K2Cr2O7 (C2/c, No. 15), neutral missing O atom (site 4 of 4), 44-atom simulation cell by DD-RSH-CAM => theoretical widest gap near the Fermi level 5.994 eV, theoretical gap between filled and empty levels 5.994 eV, net spin moment of the cell 2 μB, largest spin moment on one atom 1.725 μB
Bi2Ge3O9 (P63/m, No. 176), Ta replacing Ge, 1 in every 6 substituted by r2SCAN+rVV10 => theoretical widest gap near the Fermi level 3.453 eV, theoretical gap between filled and empty levels 0.000 eV